Computed values

DD-r²SCANH gives SnBiO2I in I4mm a calculated band gap of 2.5 eV.
HSE gives tetragonal SnCa$_2$SrO in P4/mmm, #123 a shear modulus (Hill average) of 45.33 GPa, a Young's modulus (Hill average) of 106.4 GPa, an elastic constant C11 of 101.8 GPa, an elastic constant C12 of 36.22 GPa, an elastic constant C13 of 23.78 GPa and an elastic constant C33 of 118.2 GPa.
GGA-PBEsol gives monoclinic HfAg$_2$Sr$_2$Se$_5$ in C2/m, #12 a density of 6.602 g/cm³, a mean distance to the nearest neighbour of 2.718 Å, a lattice constant a of 13.15 Å, a lattice constant b of 4.005 Å, a lattice constant c of 10.54 Å and a β of the conventional cell of 119.0 °.
rSCAN predicts that tetragonal LiNaTe in P4/nmm, #129 has a hole mass (harmonic mean over directions) of 0.524 m_e.